DFT results

According to DFT-PBEsol, cobalt impurity at the Σ5 (310)[001] symmetric tilt boundary in fcc copper (substituting for Cu, 4.95 solute atoms per nm²) has a magnetic moment of the Co solute of 1.61 μB.